DFT results

[SevenNet-0 (machine-learned potential)] In4NAs3 (Pmm2, orthorhombic), +1.5% biaxial strain in the (001) plane: energy relative to the unstrained cell = 1.921 meV/atom, mean in-plane stress, positive in tension = 0.768 GPa
[PET-OMat-S (machine-learned potential)] HgSb2SeSCl2 (Cm, monoclinic), +2% biaxial strain in the (100) plane, other dimensions held (remark: doubtful: it relaxed to a cell whose proportions differ from the given one's by over 8%): energy relative to the unstrained cell = 2.154 meV/atom, mean in-plane stress, positive in tension = 0.510 GPa
[r²SCAN] high-temperature hexagonal barium aluminum oxide, +2.4% uniaxial strain along [0001], other dimensions held: energy relative to the unstrained cell = 5.297 meV/atom, uniaxial stress, positive in tension = 5.141 GPa
[r²SCAN] HgZn2Te3 (P1, triclinic), +2.4% uniaxial strain along [001], other dimensions held: energy relative to the unstrained cell = 4.049 meV/atom, uniaxial stress, positive in tension = 1.897 GPa
[PET-OMat-S (machine-learned potential)] Cu5Ag3 (P2/m, monoclinic), -1.5% biaxial strain in the (001) plane: energy relative to the unstrained cell = 1.518 meV/atom, mean in-plane stress, positive in tension = -1.222 GPa
[GGA-PBEsol] CoCu6Al7 (P2/m), +1.5% biaxial strain in the (001) plane, other dimensions held: energy relative to the unstrained cell = 5.451 meV/atom, mean in-plane stress, positive in tension = 4.396 GPa
[r²SCAN] Ba6SiGeO2 (I-42m), +1.5% uniaxial strain along [110]: energy relative to the unstrained cell = 1.099 meV/atom, uniaxial stress, positive in tension = 0.855 GPa
[DFT-LDA] SnPbS2 (Amm2, orthorhombic), +1% biaxial strain in the (001) plane: energy relative to the unstrained cell = 2.008 meV/atom, mean in-plane stress, positive in tension = 1.408 GPa
[GGA-PBEsol] SnCs2GeI6 (R3m, rhombohedral), -2% uniaxial strain along [11-20]: energy relative to the unstrained cell = 1.159 meV/atom, uniaxial stress, positive in tension = -0.423 GPa
[SevenNet-l3i5 (machine-learned potential)] Sn2Pb2GeSTe4 (Imm2), +1% biaxial strain in the (001) plane, other dimensions held: energy relative to the unstrained cell = 1.881 meV/atom, mean in-plane stress, positive in tension = 0.907 GPa
[GGA-PBEsol] Nb2SrBa3O9 (P-3m1, trigonal), +2.4% uniaxial strain along [11-20]: energy relative to the unstrained cell = 3.860 meV/atom, uniaxial stress, positive in tension = 3.425 GPa
[SevenNet-0+D3(BJ) (machine-learned potential)] dimorphite (tetraarsenic trisulfide), +1% biaxial strain in the (001) plane (remark: doubtful: it relaxed to a cell whose proportions differ from the given one's by over 8%): energy relative to the unstrained cell = 0.241 meV/atom, mean in-plane stress, positive in tension = 0.153 GPa
[PET-OMAD-S+D3(BJ) (machine-learned potential)] BTe3O3F15 (P6_3/m, hexagonal), -3% biaxial strain in the (0001) plane: energy relative to the unstrained cell = 3.536 meV/atom, mean in-plane stress, positive in tension = -1.440 GPa
[MACE-MPA-0 (machine-learned potential)] Co7Nb2 (C2/m, monoclinic), -1.6% biaxial strain in the (100) plane: energy relative to the unstrained cell = 5.897 meV/atom, mean in-plane stress, positive in tension = -4.909 GPa
[MACE-MPA-0+D3(BJ) (machine-learned potential)] MnMg7O8 (P4/mmm, tetragonal), -0.5% uniaxial strain along [110]: energy relative to the unstrained cell = 0.199 meV/atom, uniaxial stress, positive in tension = -1.329 GPa
[CHGNet 0.3.0 (machine-learned potential)] Fe3YBa2O8 (P4/mmm, tetragonal), -0.75% biaxial strain in the (100) plane: energy relative to the unstrained cell = 0.605 meV/atom, mean in-plane stress, positive in tension = -0.996 GPa